[PBE force theorem, mean field] Fe₄HfLu [F4̄3m], transition: Curie: mean-field TC from force-theorem exchange parameters = 1319 K
[PBE force theorem, mean field] Ni₈H [Fm3̄m], transition: Curie: mean-field TC from force-theorem exchange parameters = 336 K